Relaxed structures from a DFT study of these cases:
- atomic C on the Si-terminated MnP-type RhSi(011) surface; axes b < a < c, 1.3 C atoms/nm²
- subsurface interstitial C under the Si-terminated MnP-type RhSi(011) surface; axes b < a < c, 1.3 C atoms/nm²
- inward diffusion of C at the Si-terminated MnP-type RhSi(011) surface; axes b < a < c, 1.3 C atoms/nm²
- outward diffusion of C at the Si-terminated MnP-type RhSi(011) surface; axes b < a < c, 1.3 C atoms/nm²
- the transition state for diffusion of C into the Si-terminated MnP-type RhSi(011) surface; axes b < a < c, 1.3 C atoms/nm²

They can include metastable forms, forms that only their symmetry keeps from distorting, and reference structures, such as a clean host or a free molecule. Many lattices were held, and may come from another functional. Learned potentials proposed many of the starting structures, and made any amorphous part.

A slab (1 C, 32 Rh and 32 Si atoms), relaxed in rev-vdW-DF2 with the first 20 atoms held:
65
Lattice="9.0261 0 0 -2.1576 8.7645 0 0 0 23.6" pbc="T T F"
Si 0.008 1.305 5.5
Si 6.682 4.062 5.5
Si 3.442 5.688 5.5
Si 1.09 8.444 5.5
Rh -0.078 3.615 6.226
Rh 4.418 3.594 6.226
Rh -1.174 7.976 6.226
Rh 3.356 7.998 6.226
Rh 2.271 1.739 6.491
Rh 6.801 1.761 6.491
Rh 1.209 6.143 6.491
Rh 5.705 6.121 6.491
Si 4.537 1.292 7.217
Si 2.185 4.05 7.217
Si -1.054 5.675 7.217
Si 5.619 8.432 7.217
Si 1.077 0.468 8.293
Si 7.751 3.225 8.293
Si 4.511 4.85 8.293
Si 2.159 7.607 8.293
Rh 1.025 2.766 9.05
Rh -0.09 7.119 9.045
Rh 5.5 2.733 9.065
Rh 4.456 7.147 9.068
Rh 3.347 0.887 9.277
Rh 7.897 0.92 9.284
Rh 2.306 5.307 9.273
Rh 6.781 5.257 9.278
Si 5.625 0.442 10.007
Si 3.265 3.206 10.016
Si 0.05 4.829 9.977
Si 6.7 7.571 9.996
Si -0.206 2.39 11.093
Si 5.577 4.011 11.111
Si 3.234 6.766 11.108
Si 0.018 8.414 11.089
Rh 6.552 1.903 11.822
Rh 2.06 1.961 11.819
Rh 0.977 6.294 11.799
Rh 5.481 6.327 11.838
Rh 8.953 0.101 12.012
Rh 7.842 4.432 11.983
Rh 4.428 0.046 12.05
Rh 3.348 4.479 12.068
Si -1.243 6.738 12.661
Si 4.325 2.366 12.78
Si 1.087 4.051 12.816
Si 4.532 8.379 12.833
Si 0.894 1.509 13.947
Si 6.79 3.157 13.927
Si 4.341 5.865 14.023
Si 1.176 7.496 13.996
Rh 6.696 5.493 14.402
Rh 3.261 1.075 14.537
Rh 7.663 0.97 14.566
Rh -1.121 7.998 14.605
Rh 2.065 5.383 14.679
Rh -0.04 3.579 14.813
Rh 4.506 3.586 14.786
Rh 3.428 7.904 14.892
Si 5.485 1.499 15.34
Si 2.242 3.094 15.358
Si -0.194 5.891 15.611
Si 5.722 7.52 15.604
C 7.241 6.651 16.168

A slab (1 C, 32 Rh and 32 Si atoms), relaxed in rev-vdW-DF2 with the first 20 atoms held:
65
Lattice="9.0261 0 0 -2.1576 8.7645 0 0 0 23.6" pbc="T T F"
Si 0.008 1.305 5.5
Si 6.682 4.062 5.5
Si 3.442 5.688 5.5
Si 1.09 8.444 5.5
Rh -0.078 3.615 6.226
Rh 4.418 3.594 6.226
Rh -1.174 7.976 6.226
Rh 3.356 7.998 6.226
Rh 2.271 1.739 6.491
Rh 6.801 1.761 6.491
Rh 1.209 6.143 6.491
Rh 5.705 6.121 6.491
Si 4.537 1.292 7.217
Si 2.185 4.05 7.217
Si -1.054 5.675 7.217
Si 5.619 8.432 7.217
Si 1.077 0.468 8.293
Si 7.751 3.225 8.293
Si 4.511 4.85 8.293
Si 2.159 7.607 8.293
Rh 4.451 7.159 9.007
Rh 5.501 2.746 9.064
Rh 1.02 2.765 9.052
Rh -0.082 7.123 9.071
Rh 3.356 0.895 9.297
Rh 7.895 0.917 9.272
Rh 2.307 5.303 9.263
Rh 6.781 5.268 9.282
Si 5.642 0.446 10.02
Si 0.031 4.804 9.966
Si 6.691 7.571 10.048
Si 3.271 3.21 10.062
Si -0.135 2.297 11.093
Si 5.651 3.938 11.138
Si 3.37 6.736 11.076
Si 0.027 8.411 11.101
Rh 0.991 6.305 11.698
Rh 2.13 1.897 11.929
Rh 6.652 1.851 11.887
Rh 5.559 6.24 11.917
Rh 7.896 4.409 12.029
Rh 0.002 0 12.118
Rh 2.344 8.753 12.071
Rh 3.421 4.399 12.182
Si 4.45 2.286 12.895
Si -1.205 6.674 12.887
Si 4.604 8.307 12.897
Si 0.933 3.68 12.987
C 1.852 5.347 13.146
Si 7.081 2.995 14.044
Si 1.436 7.352 14.021
Si 1.164 1.271 14.118
Si 4.656 5.647 14.108
Rh 7.94 0.777 14.732
Rh 3.513 0.901 14.685
Rh 6.982 5.267 14.742
Rh -0.798 7.754 14.926
Rh 4.75 3.399 14.965
Rh 2.373 5.204 14.976
Rh 3.652 7.738 14.981
Rh 0.238 3.347 15.173
Si 5.748 1.309 15.399
Si 5.941 7.301 15.454
Si 2.524 2.843 15.588
Si 0.116 5.696 15.626

A slab (1 C, 32 Rh and 32 Si atoms), relaxed in rev-vdW-DF2 with the first 20 atoms held:
65
Lattice="9.0261 0 0 -2.1576 8.7645 0 0 0 23.6" pbc="T T F"
Si 0.008 1.305 5.5
Si 6.682 4.062 5.5
Si 3.442 5.688 5.5
Si 1.09 8.444 5.5
Rh -0.078 3.615 6.226
Rh 4.418 3.594 6.226
Rh -1.174 7.976 6.226
Rh 3.356 7.998 6.226
Rh 2.271 1.739 6.491
Rh 6.801 1.761 6.491
Rh 1.209 6.143 6.491
Rh 5.705 6.121 6.491
Si 4.537 1.292 7.217
Si 2.185 4.05 7.217
Si -1.054 5.675 7.217
Si 5.619 8.432 7.217
Si 1.077 0.468 8.293
Si 7.751 3.225 8.293
Si 4.511 4.85 8.293
Si 2.159 7.607 8.293
Rh 4.433 7.157 9.03
Rh 5.508 2.732 9.051
Rh 1.015 2.758 9.07
Rh -0.09 7.131 9.104
Rh 3.354 0.88 9.279
Rh 7.895 0.909 9.28
Rh 2.293 5.293 9.28
Rh 6.787 5.261 9.272
Si 5.634 0.459 10.008
Si 3.273 3.185 10.012
Si 0.032 4.821 9.993
Si 6.712 7.581 10.013
Si -0.154 2.286 11.115
Si 5.606 3.957 11.107
Si 3.187 6.754 11.068
Si 0.061 8.394 11.157
Rh 5.438 6.329 11.68
Rh 1.003 6.24 11.821
Rh 2.093 1.929 11.858
Rh 6.617 1.857 11.878
Rh 4.471 0.041 12.047
Rh 7.87 4.33 12.01
Rh 3.384 4.442 12.047
Rh 9.016 0.031 12.111
Si 4.366 2.356 12.823
Si 1.118 3.977 12.805
C -0.527 7.481 12.84
Si 4.572 8.363 12.814
Si 7.201 6.273 13.115
Si 0.94 1.452 14.031
Si 4.452 5.795 13.965
Si 1.161 7.561 13.956
Si 6.795 3.155 14.061
Rh 7.708 0.956 14.637
Rh 3.29 1.085 14.624
Rh 2.094 5.388 14.556
Rh -0.004 3.562 14.832
Rh 3.439 7.897 14.792
Rh 4.511 3.574 14.861
Rh -1.109 7.942 14.901
Rh 6.696 5.386 15.124
Si 5.501 1.455 15.373
Si 2.256 3.117 15.365
Si -0.027 5.865 15.509
Si 5.649 7.493 15.523

A slab (1 C, 32 Rh and 32 Si atoms), relaxed in rev-vdW-DF2 with the first 20 atoms held:
65
Lattice="9.0261 0 0 -2.1576 8.7645 0 0 0 23.6" pbc="T T F"
Si 0.008 1.305 5.5
Si 6.682 4.062 5.5
Si 3.442 5.688 5.5
Si 1.09 8.444 5.5
Rh -0.078 3.615 6.226
Rh 4.418 3.594 6.226
Rh -1.174 7.976 6.226
Rh 3.356 7.998 6.226
Rh 2.271 1.739 6.491
Rh 6.801 1.761 6.491
Rh 1.209 6.143 6.491
Rh 5.705 6.121 6.491
Si 4.537 1.292 7.217
Si 2.185 4.05 7.217
Si -1.054 5.675 7.217
Si 5.619 8.432 7.217
Si 1.077 0.468 8.293
Si 7.751 3.225 8.293
Si 4.511 4.85 8.293
Si 2.159 7.607 8.293
Rh 5.49 2.741 9.04
Rh 4.451 7.156 9.048
Rh 1.028 2.765 9.071
Rh -0.09 7.125 9.052
Rh 3.349 0.872 9.298
Rh 7.893 0.93 9.283
Rh 2.318 5.299 9.282
Rh 6.784 5.265 9.263
Si 5.636 0.436 9.997
Si 3.267 3.183 10.034
Si 0.067 4.837 9.955
Si 6.704 7.576 10.012
Si -0.171 2.363 11.12
Si 5.595 3.976 11.095
Si 3.255 6.702 11.111
Si 0.001 8.365 11.129
Rh 6.571 1.845 11.795
Rh 0.984 6.254 11.832
Rh 5.521 6.294 11.816
Rh 2.049 1.923 11.892
Rh 7.822 4.465 11.933
Rh 2.266 8.763 12.017
Rh 8.958 0.058 12.063
Rh 3.405 4.403 12.09
Si 4.334 2.259 12.833
Si 4.545 8.29 12.816
Si 1.083 4.008 12.927
Si -1.238 6.739 12.87
C 6.126 2.156 13.859
Si 0.986 1.407 14.035
Si 7.346 3.428 13.952
Si 4.515 5.742 13.984
Si 1.276 7.429 13.978
Rh 3.303 0.99 14.619
Rh 7.761 0.915 14.654
Rh 2.26 5.283 14.698
Rh 4.639 3.497 14.825
Rh 6.834 5.488 14.789
Rh 3.509 7.813 14.875
Rh -0.987 7.929 14.902
Rh 0.233 3.477 15.17
Si 5.772 7.474 15.434
Si 5.5 1.328 15.477
Si 2.482 3.024 15.471
Si 0.077 5.858 15.487

A slab (1 C, 32 Rh and 32 Si atoms), relaxed in rev-vdW-DF2 with the first 20 atoms held:
65
Lattice="9.0261 0 0 -2.1576 8.7645 0 0 0 23.6" pbc="T T F"
Si 0.008 1.305 5.5
Si 6.682 4.062 5.5
Si 3.442 5.688 5.5
Si 1.09 8.444 5.5
Rh -0.078 3.615 6.226
Rh 4.418 3.594 6.226
Rh -1.174 7.976 6.226
Rh 3.356 7.998 6.226
Rh 2.271 1.739 6.491
Rh 6.801 1.761 6.491
Rh 1.209 6.143 6.491
Rh 5.705 6.121 6.491
Si 4.537 1.292 7.217
Si 2.185 4.05 7.217
Si -1.054 5.675 7.217
Si 5.619 8.432 7.217
Si 1.077 0.468 8.293
Si 7.751 3.225 8.293
Si 4.511 4.85 8.293
Si 2.159 7.607 8.293
Rh 5.536 2.701 8.988
Rh 1.015 2.775 9.075
Rh -0.103 7.116 9.081
Rh 4.45 7.141 9.081
Rh 3.341 0.865 9.285
Rh 7.912 0.916 9.293
Rh 2.285 5.308 9.271
Rh 6.767 5.258 9.28
Si 3.278 3.18 9.857
Si 5.644 0.445 10.041
Si 0.023 4.818 10.016
Si 6.69 7.565 10.068
Si -0.108 2.371 11.148
Si 5.68 3.905 11.078
Si 3.227 6.748 11.094
Si 0.008 8.449 11.139
C 3.906 3.298 11.615
Rh 0.889 6.331 11.775
Rh 6.692 1.812 11.88
Rh 5.51 6.262 11.888
Rh 2.158 2.023 11.966
Rh -0.007 0.082 12.124
Rh 7.845 4.417 12.056
Rh 2.309 8.749 12.086
Rh 3.086 4.805 12.464
Si -1.262 6.711 12.848
Si 4.588 8.308 12.877
Si 4.56 2.184 12.982
Si 0.938 4.117 13.074
Si 6.89 3.065 14.029
Si 1.251 7.371 14.011
Si 1.003 1.383 14.079
Si 4.405 5.741 14.211
Rh 6.757 5.371 14.65
Rh 7.764 0.883 14.686
Rh 3.352 0.97 14.657
Rh 4.603 3.467 14.933
Rh 3.463 7.846 14.91
Rh -1.016 7.867 14.87
Rh 2.139 5.282 15.026
Rh 0.032 3.442 15.083
Si 5.757 7.405 15.44
Si 5.582 1.384 15.484
Si 2.337 2.962 15.493
Si -0.085 5.798 15.524

A slab (1 C, 32 Rh and 32 Si atoms), relaxed in rev-vdW-DF2 with the first 20 atoms held:
65
Lattice="9.0261 0 0 -2.1576 8.7645 0 0 0 23.6" pbc="T T F"
Si 0.008 1.305 5.5
Si 6.682 4.062 5.5
Si 3.442 5.688 5.5
Si 1.09 8.444 5.5
Rh -0.078 3.615 6.226
Rh 4.418 3.594 6.226
Rh -1.174 7.976 6.226
Rh 3.356 7.998 6.226
Rh 2.271 1.739 6.491
Rh 6.801 1.761 6.491
Rh 1.209 6.143 6.491
Rh 5.705 6.121 6.491
Si 4.537 1.292 7.217
Si 2.185 4.05 7.217
Si -1.054 5.675 7.217
Si 5.619 8.432 7.217
Si 1.077 0.468 8.293
Si 7.751 3.225 8.293
Si 4.511 4.85 8.293
Si 2.159 7.607 8.293
Rh 5.482 2.706 9.063
Rh 0.977 2.768 9.088
Rh 6.715 5.341 9.132
Rh -0.087 7.101 9.07
Rh 4.436 7.146 9.067
Rh 3.33 0.852 9.277
Rh 7.888 0.909 9.281
Rh 2.328 5.245 9.326
Si 5.627 0.385 10.032
Si 6.715 7.602 10.048
Si 3.241 3.118 10.08
Si -0.019 4.837 10.113
C 4.947 3.091 11.149
Si 6.208 4.332 11.092
Si 3.297 6.696 11.138
Si -0.135 2.313 11.155
Si 0.045 8.303 11.16
Rh 6.621 1.84 11.877
Rh 2.096 1.854 11.928
Rh 1.043 6.226 11.938
Rh 5.555 6.365 11.959
Rh 8.977 0.057 12.122
Rh 3.43 4.43 12.112
Rh 2.334 8.722 12.1
Rh -0.951 4.309 12.366
Si 4.343 2.233 12.809
Si -1.171 6.73 12.918
Si 4.577 8.391 12.944
Si 1.295 3.909 12.953
Si 1.036 1.291 14.079
Si 6.907 3.013 14.086
Si 4.484 5.737 14.07
Si 1.314 7.409 14.074
Rh 3.386 0.953 14.668
Rh 2.241 5.222 14.725
Rh 6.813 5.356 14.698
Rh 7.815 0.85 14.774
Rh 4.63 3.45 14.799
Rh 0.113 3.407 14.959
Rh -0.945 7.829 14.983
Rh 3.526 7.813 14.966
Si 5.596 1.375 15.448
Si 0.032 5.727 15.444
Si 2.382 2.952 15.457
Si 5.798 7.349 15.484

A slab (1 C, 32 Rh and 32 Si atoms), relaxed in rev-vdW-DF2 with the first 20 atoms held:
65
Lattice="9.0261 0 0 -2.1576 8.7645 0 0 0 23.6" pbc="T T F"
Si 0.008 1.305 5.5
Si 6.682 4.062 5.5
Si 3.442 5.688 5.5
Si 1.09 8.444 5.5
Rh -0.078 3.615 6.226
Rh 4.418 3.594 6.226
Rh -1.174 7.976 6.226
Rh 3.356 7.998 6.226
Rh 2.271 1.739 6.491
Rh 6.801 1.761 6.491
Rh 1.209 6.143 6.491
Rh 5.705 6.121 6.491
Si 4.537 1.292 7.217
Si 2.185 4.05 7.217
Si -1.054 5.675 7.217
Si 5.619 8.432 7.217
Si 1.077 0.468 8.293
Si 7.751 3.225 8.293
Si 4.511 4.85 8.293
Si 2.159 7.607 8.293
Rh 5.485 2.742 8.969
Rh 4.443 7.159 9.041
Rh 0.975 2.775 9.094
Rh -0.096 7.109 9.057
Rh 6.75 5.296 9.201
Rh 3.351 0.858 9.285
Rh 7.863 0.946 9.271
Rh 2.333 5.277 9.303
Si 5.643 0.433 10.118
Si 3.265 3.153 10.064
Si 6.721 7.659 10.084
Si 0.089 4.825 10.155
C 7.069 4.826 11.047
Si 0.046 2.101 11.195
Si 5.653 3.513 11.181
Si 3.472 6.592 11.171
Si 0.238 8.157 11.185
Rh 2.312 1.704 11.974
Rh 1.221 6.072 12.034
Rh 5.744 6.073 11.997
Rh 6.854 1.663 12.104
Rh 3.627 4.246 12.174
Rh -1.977 8.579 12.246
Rh 2.507 8.613 12.218
Rh -0.822 4.136 12.43
Si 4.553 2.131 13.042
Si 1.462 3.739 12.985
Si 4.756 8.137 12.988
Si -0.963 6.584 13.061
Si 1.258 1.138 14.145
Si 7.074 2.854 14.249
Si 4.699 5.532 14.164
Si 1.523 7.26 14.169
Rh 8.012 0.677 14.79
Rh 3.597 0.79 14.84
Rh 2.442 5.053 14.782
Rh 7.034 5.197 14.825
Rh 0.285 3.269 14.975
Rh 3.742 7.622 15.048
Rh 4.845 3.291 15.074
Rh -0.737 7.687 15.11
Si 2.563 2.799 15.535
Si 5.818 1.17 15.585
Si 0.256 5.582 15.556
Si 6.01 7.194 15.559

A slab (1 C, 32 Rh and 32 Si atoms), relaxed in rev-vdW-DF2 with the first 20 atoms held:
65
Lattice="9.0261 0 0 -2.1576 8.7645 0 0 0 23.6" pbc="T T F"
Si 0.008 1.305 5.5
Si 6.682 4.062 5.5
Si 3.442 5.688 5.5
Si 1.09 8.444 5.5
Rh -0.078 3.615 6.226
Rh 4.418 3.594 6.226
Rh -1.174 7.976 6.226
Rh 3.356 7.998 6.226
Rh 2.271 1.739 6.491
Rh 6.801 1.761 6.491
Rh 1.209 6.143 6.491
Rh 5.705 6.121 6.491
Si 4.537 1.292 7.217
Si 2.185 4.05 7.217
Si -1.054 5.675 7.217
Si 5.619 8.432 7.217
Si 1.077 0.468 8.293
Si 7.751 3.225 8.293
Si 4.511 4.85 8.293
Si 2.159 7.607 8.293
Rh -0.097 7.118 9.039
Rh 4.459 7.15 9.036
Rh 1.02 2.771 9.054
Rh 5.5 2.753 9.055
Rh 3.364 0.878 9.311
Rh 7.92 0.92 9.283
Rh 2.3 5.303 9.268
Rh 6.782 5.262 9.303
Si 5.679 0.46 9.933
Si 3.262 3.207 10.04
Si 0.04 4.81 10.013
Si 6.693 7.564 10.035
Si -0.139 2.348 11.136
Si 5.622 3.989 11.136
Si 3.311 6.697 11.085
Si -0.01 8.364 11.084
Rh 6.59 1.872 11.823
Rh 1.007 6.277 11.782
Rh 4.422 0.046 11.902
Rh 2.114 1.905 11.893
Rh 5.52 6.288 11.957
Rh 9.009 0.035 12.09
Rh 7.899 4.392 12.061
Rh 3.374 4.451 12.117
Si 4.391 2.379 12.856
Si 1.131 3.972 12.921
Si -1.2 6.686 12.857
Si 4.613 8.368 12.92
C 2.614 8.441 13.769
Si 1.093 1.254 14.033
Si 6.956 2.925 13.998
Si 1.233 7.125 14.024
Si 4.522 5.604 14.089
Rh 3.451 0.848 14.726
Rh 6.887 5.256 14.656
Rh 7.871 0.747 14.777
Rh 2.28 5.134 14.856
Rh -0.875 7.761 14.949
Rh 0.129 3.333 14.969
Rh 4.691 3.349 14.972
Rh 3.652 7.66 15.182
Si 2.408 2.869 15.464
Si 5.941 7.236 15.508
Si 5.743 1.352 15.622
Si 0.037 5.614 15.587

A slab (1 C, 32 Rh and 32 Si atoms), relaxed in rev-vdW-DF2 with the first 20 atoms held:
65
Lattice="9.0261 0 0 -2.1576 8.7645 0 0 0 23.6" pbc="T T F"
Si 0.008 1.305 5.5
Si 6.682 4.062 5.5
Si 3.442 5.688 5.5
Si 1.09 8.444 5.5
Rh -0.078 3.615 6.226
Rh 4.418 3.594 6.226
Rh -1.174 7.976 6.226
Rh 3.356 7.998 6.226
Rh 2.271 1.739 6.491
Rh 6.801 1.761 6.491
Rh 1.209 6.143 6.491
Rh 5.705 6.121 6.491
Si 4.537 1.292 7.217
Si 2.185 4.05 7.217
Si -1.054 5.675 7.217
Si 5.619 8.432 7.217
Si 1.077 0.468 8.293
Si 7.751 3.225 8.293
Si 4.511 4.85 8.293
Si 2.159 7.607 8.293
Rh 1.012 2.778 9.035
Rh -0.101 7.12 9.037
Rh 5.503 2.737 9.065
Rh 4.46 7.147 9.059
Rh 3.349 0.876 9.273
Rh 7.899 0.923 9.273
Rh 2.304 5.309 9.275
Rh 6.786 5.253 9.302
Si 5.645 0.447 9.988
Si 3.273 3.2 9.999
Si 0.047 4.833 10.004
Si 6.696 7.563 10.007
Si -0.209 2.393 11.08
Si 5.604 4.007 11.131
Si 3.265 6.745 11.114
Si -0.005 8.377 11.093
Rh 2.067 1.934 11.777
Rh 6.563 1.905 11.831
Rh 0.982 6.292 11.804
Rh 5.507 6.315 11.896
Rh 4.41 0.053 11.976
Rh 8.945 0.081 12.02
Rh 7.875 4.438 12.047
Rh 3.366 4.453 12.056
Si 4.323 2.334 12.816
Si 1.133 4.02 12.84
Si -1.211 6.797 12.846
Si 4.501 8.367 12.848
Si 0.89 1.488 13.812
Si 1.363 7.353 13.925
Si 6.758 3.124 13.956
Si 4.398 5.723 14.042
Rh 3.467 0.828 14.579
Rh 7.727 0.918 14.6
Rh 6.796 5.471 14.561
Rh 2.156 5.229 14.745
Rh -0.066 3.536 14.789
Rh 4.501 3.449 14.882
Rh 3.514 7.827 14.949
Rh -0.941 7.996 15.053
Si 5.571 1.415 15.449
Si -0.031 5.823 15.422
Si 5.784 7.429 15.361
C 1.744 1.197 15.537
Si 2.215 2.983 15.658

A slab (1 C, 32 Rh and 32 Si atoms), relaxed in rev-vdW-DF2 with the first 20 atoms held:
65
Lattice="9.0261 0 0 -2.1576 8.7645 0 0 0 23.6" pbc="T T F"
Si 0.008 1.305 5.5
Si 6.682 4.062 5.5
Si 3.442 5.688 5.5
Si 1.09 8.444 5.5
Rh -0.078 3.615 6.226
Rh 4.418 3.594 6.226
Rh -1.174 7.976 6.226
Rh 3.356 7.998 6.226
Rh 2.271 1.739 6.491
Rh 6.801 1.761 6.491
Rh 1.209 6.143 6.491
Rh 5.705 6.121 6.491
Si 4.537 1.292 7.217
Si 2.185 4.05 7.217
Si -1.054 5.675 7.217
Si 5.619 8.432 7.217
Si 1.077 0.468 8.293
Si 7.751 3.225 8.293
Si 4.511 4.85 8.293
Si 2.159 7.607 8.293
Rh 5.482 2.745 9.012
Rh 1.023 2.774 9.03
Rh -0.085 7.123 9.095
Rh 4.455 7.148 9.074
Rh 7.904 0.917 9.232
Rh 3.341 0.88 9.297
Rh 2.309 5.313 9.276
Rh 6.786 5.272 9.277
Si 5.617 0.424 9.982
Si 3.255 3.18 10.007
Si 0.054 4.833 10.008
Si 6.701 7.592 10.038
Si -0.115 2.346 11.079
Si 5.599 4.032 11.077
Si 3.237 6.801 11.133
Si 0.033 8.39 11.156
Rh 6.613 1.899 11.603
Rh 2.112 1.932 11.934
Rh 0.98 6.296 11.902
Rh 5.511 6.321 11.862
Rh 7.886 4.415 12.023
Rh 3.333 4.515 11.974
Rh 4.45 0.083 12.091
Rh 8.972 0.079 12.104
Si 4.447 2.474 12.832
Si 1.114 3.96 12.825
Si -1.275 6.701 12.82
Si 4.567 8.461 12.871
Si 7.117 2.77 13.727
Si 4.299 5.706 13.981
Si 1.216 7.573 14.021
Si 1.019 1.311 14.065
C 5.406 3.286 14.275
Rh 6.58 5.184 14.526
Rh 3.387 1.146 14.614
Rh 2.076 5.314 14.561
Rh 7.833 0.824 14.851
Rh 0.014 3.456 14.887
Rh -1.088 7.775 14.892
Rh 3.447 7.925 14.854
Si -0.135 5.739 15.341
Si 5.659 7.256 15.381
Si 5.624 1.624 15.481
Si 2.213 3.036 15.493
Rh 4.325 3.755 15.822

A slab (1 C, 32 Rh and 32 Si atoms), relaxed in rev-vdW-DF2 with the first 20 atoms held:
65
Lattice="9.0261 0 0 -2.1576 8.7645 0 0 0 23.6" pbc="T T F"
Si 0.008 1.305 5.5
Si 6.682 4.062 5.5
Si 3.442 5.688 5.5
Si 1.09 8.444 5.5
Rh -0.078 3.615 6.226
Rh 4.418 3.594 6.226
Rh -1.174 7.976 6.226
Rh 3.356 7.998 6.226
Rh 2.271 1.739 6.491
Rh 6.801 1.761 6.491
Rh 1.209 6.143 6.491
Rh 5.705 6.121 6.491
Si 4.537 1.292 7.217
Si 2.185 4.05 7.217
Si -1.054 5.675 7.217
Si 5.619 8.432 7.217
Si 1.077 0.468 8.293
Si 7.751 3.225 8.293
Si 4.511 4.85 8.293
Si 2.159 7.607 8.293
Rh 5.5 2.732 9.048
Rh 4.444 7.155 9.043
Rh 1.009 2.774 9.056
Rh -0.084 7.111 9.06
Rh 3.343 0.871 9.283
Rh 7.897 0.922 9.272
Rh 2.313 5.294 9.305
Rh 6.782 5.264 9.273
Si 5.629 0.434 9.986
Si 3.264 3.172 10.006
Si 0.038 4.836 10.011
Si 6.709 7.576 9.993
Si -0.172 2.366 11.105
Si 5.586 4.016 11.085
Si 3.226 6.755 11.108
Si 0.003 8.361 11.124
Rh 6.569 1.899 11.778
Rh 5.501 6.328 11.789
Rh 2.073 1.915 11.852
Rh 0.967 6.27 11.872
Rh 4.42 0.036 12.03
Rh 8.96 0.066 12.025
Rh 3.367 4.452 12.028
Rh 7.814 4.456 12.05
Si 4.339 2.323 12.767
Si 1.09 3.966 12.843
Si -1.285 6.739 12.846
Si 4.549 8.377 12.811
Si 7.003 3.014 13.833
Si 4.413 5.885 13.91
Si 1.043 1.327 13.99
Si 1.255 7.519 14.016
Rh 7.818 0.847 14.584
Rh 3.397 1.079 14.642
Rh 2.133 5.32 14.586
Rh 4.467 3.685 14.683
Rh 0.074 3.444 14.941
Rh -1.046 7.826 14.904
Rh 3.498 7.919 14.869
Rh 6.716 5.248 14.965
Si 2.328 3.044 15.415
Si -0.006 5.79 15.393
Si 5.721 7.393 15.484
Si 5.637 1.505 15.574
C 6.204 3.29 15.612

A slab (1 C, 32 Rh and 32 Si atoms), relaxed in rev-vdW-DF2 with the first 20 atoms held:
65
Lattice="9.0261 0 0 -2.1576 8.7645 0 0 0 23.6" pbc="T T F"
Si 0.008 1.305 5.5
Si 6.682 4.062 5.5
Si 3.442 5.688 5.5
Si 1.09 8.444 5.5
Rh -0.078 3.615 6.226
Rh 4.418 3.594 6.226
Rh -1.174 7.976 6.226
Rh 3.356 7.998 6.226
Rh 2.271 1.739 6.491
Rh 6.801 1.761 6.491
Rh 1.209 6.143 6.491
Rh 5.705 6.121 6.491
Si 4.537 1.292 7.217
Si 2.185 4.05 7.217
Si -1.054 5.675 7.217
Si 5.619 8.432 7.217
Si 1.077 0.468 8.293
Si 7.751 3.225 8.293
Si 4.511 4.85 8.293
Si 2.159 7.607 8.293
Rh 4.451 7.154 9.036
Rh 5.497 2.736 9.051
Rh 1.015 2.765 9.072
Rh -0.084 7.116 9.075
Rh 3.351 0.871 9.291
Rh 7.898 0.924 9.286
Rh 2.302 5.299 9.277
Rh 6.779 5.267 9.263
Si 5.642 0.448 9.989
Si 3.264 3.178 9.998
Si 0.031 4.827 10.001
Si 6.709 7.581 10.007
Si -0.186 2.368 11.12
Si 5.594 3.996 11.1
Si 3.227 6.76 11.075
Si 0.001 8.375 11.133
Rh 6.575 1.909 11.841
Rh 0.968 6.256 11.847
Rh 5.504 6.311 11.786
Rh 2.064 1.932 11.865
Rh 4.431 0.032 12.007
Rh 3.36 4.454 12.028
Rh 7.819 4.455 12.037
Rh 8.964 0.064 12.063
Si 4.345 2.357 12.77
Si 1.07 3.957 12.843
Si 4.556 8.384 12.819
Si -1.281 6.721 12.853
Si 4.35 5.853 13.8
Si 7.099 3.055 13.914
Si 1.188 7.554 13.947
Si 1.007 1.415 14.068
Rh 3.38 1.123 14.475
Rh 2.099 5.398 14.5
Rh 7.754 0.886 14.651
Rh 6.834 5.297 14.815
Rh 3.449 7.886 14.813
Rh -1.062 7.897 14.859
Rh 0.184 3.478 14.971
Si 5.524 1.676 15.291
C 5.729 3.575 15.297
Si 2.645 3.193 15.362
Si -0.001 5.854 15.439
Si 5.682 7.339 15.481
Rh 4.379 4.822 15.848

A slab (1 C, 32 Rh and 32 Si atoms), relaxed in rev-vdW-DF2 with the first 20 atoms held:
65
Lattice="9.0261 0 0 -2.1576 8.7645 0 0 0 23.6" pbc="T T F"
Si 0.008 1.305 5.5
Si 6.682 4.062 5.5
Si 3.442 5.688 5.5
Si 1.09 8.444 5.5
Rh -0.078 3.615 6.226
Rh 4.418 3.594 6.226
Rh -1.174 7.976 6.226
Rh 3.356 7.998 6.226
Rh 2.271 1.739 6.491
Rh 6.801 1.761 6.491
Rh 1.209 6.143 6.491
Rh 5.705 6.121 6.491
Si 4.537 1.292 7.217
Si 2.185 4.05 7.217
Si -1.054 5.675 7.217
Si 5.619 8.432 7.217
Si 1.077 0.468 8.293
Si 7.751 3.225 8.293
Si 4.511 4.85 8.293
Si 2.159 7.607 8.293
Rh 5.493 2.741 9.03
Rh 1.017 2.772 9.045
Rh -0.088 7.116 9.079
Rh 4.452 7.146 9.071
Rh 7.902 0.916 9.246
Rh 3.347 0.874 9.291
Rh 2.299 5.312 9.273
Rh 6.784 5.268 9.281
Si 5.63 0.434 9.986
Si 3.256 3.19 9.971
Si 0.037 4.834 10.029
Si 6.696 7.579 10.033
Si -0.16 2.366 11.091
Si 5.619 4.032 11.087
Si 3.246 6.773 11.126
Si 0.004 8.368 11.134
Rh 6.604 1.881 11.69
Rh 2.092 1.927 11.868
Rh 0.976 6.281 11.889
Rh 5.512 6.311 11.889
Rh 3.344 4.496 11.971
Rh 4.419 0.046 12.053
Rh 8.965 0.078 12.067
Rh 7.864 4.413 12.062
Si 4.368 2.394 12.62
Si 1.113 3.959 12.795
Si -1.262 6.732 12.848
Si 4.547 8.422 12.839
Si 6.786 2.987 13.894
Si 1.004 1.386 14.01
Si 4.346 5.651 14.017
Si 1.208 7.582 14.01
C 4.954 2.607 14.366
Rh 2.066 5.337 14.516
Rh 3.361 1.174 14.59
Rh 6.698 5.36 14.599
Rh 7.792 0.885 14.678
Rh -0.044 3.486 14.803
Rh 3.443 7.891 14.827
Rh -1.019 7.901 14.905
Si 5.697 7.372 15.315
Si -0.1 5.795 15.367
Si 2.14 3.115 15.52
Si 5.655 1.434 15.683
Rh 4.292 3.853 15.687
